Computed values

C49 TiSi₂(021) surface in Cmcm, orthorhombic; r2SCAN; E_vac − E_F: 4.85 eV; vs measured: TiSi2 (Fddd): work function 4 eV (approximate mid-value of reported values)
Ti₅Si₃C in P6₃/mcm, hexagonal; r2SCAN; mean atomic volume: 13.8 Å³ per atom
Na₂SrO₂ in P3̄m1, trigonal; r2SCAN; mean atomic volume: 15.1 Å³ per atom
RaBiO₂I(010) surface in Cmcm, orthorhombic; r2SCAN+rVV10; valence band maximum below the vacuum level: 6.59 eV
NaAsS₂ in P2₁/c, monoclinic; r2SCAN+rVV10; mass density: 2.96 g/cm^3; E_hull (compound itself excluded from the hull): -43 meV atom⁻¹; cohesive energy per atom: 3.30 eV/atom; vs measured: density 2.86 g/cm³ (monoclinic, directly measured density)
NaMgAs in P4/nmm, tetragonal; the RPA on a second structure type (on r2SCAN's orbitals); relative energy ΔE of the half-Heusler structure (RPA): 93 meV atom⁻¹
Fe₁₃Ga₃ in Amm2, orthorhombic; r2SCAN; shear modulus G: 63 GPa; E-modulus: 166 GPa
Ca₆ZrSe₈ in Fm3̄m, cubic, element: Se; r2SCAN; avg. screening shift (Se 3d5/2): 0.99 eV
Fe₃Se₈ in R3̄, rhombohedral; r2SCAN+rVV10; mean atomic volume: 18.1 Å³ per atom
magnesite (MgCO₃) in R3̄c, rhombohedral; HSE06; theoretical min. direct gap: 7.69 eV
Li₂Mn₃TiO₈ in C2/m, monoclinic; r2SCAN+U; mass density: 4.07 g/cm^3; E_hull (compound itself excluded from the hull): 18 meV atom⁻¹
AgVP2S6 in P1; r2SCAN+rVV10; bulk modulus B_0: 34 GPa
Fe7Co2 in P-3m1, (01-11) surface; r2SCAN; surface energy per unit area: 2.78 J/m²
Sr₆Nb₇O₂₁ in R3̄, rhombohedral; r2SCAN; mass density: 5.54 g/cm^3; E_hull (compound itself excluded from the hull): 4 meV atom⁻¹; cohesive energy per atom: 6.52 eV/atom; electronic DOS g(E_F): 0.22 per eV per atom
RbSrI₃ in Cmcm, orthorhombic; r2SCAN+rVV10; mean atomic volume: 44.3 Å³ per atom
Zr₃TaSi₂ in Fmm2, orthorhombic; r2SCAN; mean atomic volume: 18.4 Å³ per atom
NaHoCl₄ in P1̄, triclinic; r2SCAN+rVV10; shear modulus G: 15 GPa; E-modulus: 37 GPa
alpha-CaF₂; diffusion Monte Carlo on cohesion (with LDA's fixed nodes); DMC cohesive energy: 5.42 eV/atom; vs measured: cohesive energy 1549 kJ/mol (atomization energy of the solid, per formula unit)
Sc₃RuC₄(101) surface in Immm, orthorhombic; r2SCAN; E_vac − E_F: 2.82 eV
AuCu3-type YIn3 in Pm-3m, no spin; r2SCAN; bulk modulus B_0: 61 GPa
HgCd₂Te₃ in Cc, monoclinic; HSE06; magnetic moment: 0.00 μB/atom
Sc₂TiO₅ in Cmcm, orthorhombic; AFQMC on the volume (with the RPA's size correction); volume from auxiliary-field quantum Monte Carlo: 12.43 Å³ per atom; auxiliary-field quantum Monte Carlo correction to the volume: -0.5 %; AFQMC bulk modulus: 168.7 GPa
Pt₅InSi(111) surface in P4/mmm, tetragonal; r2SCAN; surface energy per unit area: 1.71 J/m²
Cr₄Al in I4/m, tetragonal; r2SCAN; mean atomic volume: 13.2 Å³ per atom
ThNb₂C₂ in C2/c, monoclinic; r2SCAN; magnetic moment: 0.00 μB/atom
LiCu₂SbS₄ in I4̄, tetragonal; r2SCAN+rVV10; mean atomic volume: 19.6 Å³ per atom
C14 TiZn₂(112̄1) surface in P6₃/mmc, hexagonal; PBEsol; surface energy per unit area: 1.88 J/m²
U₂PN₂ in P3̄m1, trigonal; r2SCAN; E_f: -1.60 eV/atom
Sc₄AsS₃ in I4/mmm, tetragonal; r2SCAN+rVV10; mean atomic volume: 18.2 Å³ per atom
MgAl₂GeN₄(103) surface in I4̄2m, tetragonal; r2SCAN; surface energy per unit area: 2.61 J/m²
AlSb; diffusion Monte Carlo on cohesion (with LDA's fixed nodes, against r2SCAN); DMC correction to the cohesive energy: 0.01 eV/atom
Li4SrAs2 in R-3m; HSE06; theoretical band gap: 1.47 eV